Computed values

Q: What does AM05 give for Lu$_{3}$P$_{6}$YZr$_{2}$ (No. 38)?
A: The N(E) within ~0.4 eV of E$_{F}$ is 0.272 states/eV per atom.

Task: estimate the OFR2 result for ordered Ta$_{0.5}$Nb$_{0.5}$Te (No. 189).
Answer: N(E) within ~0.4 eV of E$_{F}$ 0.681 states/eV per atom and ΔE$_{mix}$ vs. P-6m2 NbTe and P-6m2 TaTe -5.040 meV atom⁻¹

Q: What does DFT (PBEsol) give for BiNb$_{3}$ (No. 223)?
A: The N(E) within ~0.4 eV of E$_{F}$ is 0.682 states/eV per atom and the maximum zone-centre vibrational frequency of the computational cell is 220.8 cm-1.

Task: estimate the DFT (PBEsol) result for AsGa$_{5}$N$_{4}$ (No. 119) (same cell size and shape as Al$_{5}$N$_{4}$As) (remark: without LO-TO splitting).
Answer: highest phonon wavenumber at q = 0 (without LO–TO splitting) 674 cm-1